DFT results

Ga_{Cd} in CdCs₃Cl₅ in I4/mcm, no. 140 (1 in 4) was studied in PBEsol, where its net magnetic moment of the simulation cell (spin only) equals 1 μ_B and its max. atomic spin moment ms equals 0.303 μ_B.
A film, in (001) orientation, of Sr₂SbBr (about 10 Å thick ({100} on the underlying cubic axes), with P for the outermost Sb) was studied in GW (G0W0 from r2SCAN), where its theoretical energy gap equals 2.53 eV.
A 2D sheet of SnLu₂Cl₂ in P3̄m1, no. 164 (1 layer) was studied in HSE06+D3(BJ), where its DOS near EF (about ±0.2 eV) equals 0.127 states/eV per atom.
P substituting for N in Ca2CoNiN2 in P42/mnm (1 in 8) was studied in PET-OMat-S (machine-learned potential), where its substitution energy equals 1.75 eV.
Within HSE06, the (001) facet of In₂NaI₃ in Immm, no. 71 (21.5 Å film) is found to have an average nearest-neighbour interatomic distance of 3.312 angstrom, a film thickness (nucleus to nucleus) of 19.57 angstrom and a shortest interatomic distance d_min of 3.127 angstrom.
Within optB86b-vdW, the (001) surface of FrSnTe3 in P-1 (7.1 Å film) (remark: doubtful: it includes the strain energy of another functional's geometry) is found to have a surface energy per unit area of 0.28 J/m^2.
LiSb3O4Cl2 in Amm2 was studied in r2SCAN+SOC, where its theoretical widest DOS gap near the Fermi level EF equals 2.313 eV and its theoretical energy gap between occupied and unoccupied states equals 2.313 eV.
Br_{Cl} (site 2 of 3) in La₂H₂Cl₃I in P3m1, no. 156 (1 in 12) was studied in HSE06+D3, where its theoretical widest DOS gap near the Fermi level EF equals 4.599 eV and its theoretical energy gap between occupied and unoccupied states equals 4.599 eV.
Within PBEsol, Be_{Pt} (site 3 of 3) in tetragonal AlPt₃ in P4/mbm, no. 127 (1 in 24) is found to have a DOS near EF (about ±0.4 eV) of 0.480 states/eV per atom.
Within r2SCAN, the (101̄1) facet of Ni3Ti-type Pd₃Zr (9.7 Å film) is found to have an average nearest-neighbour interatomic distance of 2.738 angstrom, a film thickness (nucleus to nucleus) of 8.508 angstrom and a shortest interatomic distance d_min of 2.690 angstrom.
Within r2SCAN+D3(BJ), Re₂Mo₂S₅Se₃ in Pm, no. 6 is found to have an enthalpy of formation of -0.65 eV atom⁻¹.
MoTaV₂S₈ in Pmm2, no. 25 was studied in r2SCAN+rVV10, where its DOS near EF (about ±0.4 eV) equals 0.321 states/eV per atom, its spin polarization near the Fermi level equals -8.98 % and its max. atomic spin moment ms equals 0.996 μ_B.
Within r2SCAN, Sc_{Zn} in ZnTe (1 in 16) is found to have a theoretical widest DOS gap near the Fermi level EF of 1.871 eV and a theoretical energy gap between occupied and unoccupied states of 0.000 eV. When undoped ZnTe (cubic, F-43m) is measured, the band gap is 2.2 eV (298 K).
Within r2SCAN-L, the (010) surface of KNaPdS2 in Cmc21 (22.0 Å film) is found to have an electron affinity of 3.23 eV.
The (100) facet of AlPd₂LaMg in P4/nmm, no. 129 (6.4 Å film) was studied in r2SCAN, where its DOS near EF (about ±0.2 eV) equals 0.638 states/eV per atom.
The (101̄0) facet of LuNaO₂ in R3̄m, no. 166 (5.7 Å film) was studied in LDA (remark: doubtful), where its theoretical energy gap equals 0.00 eV.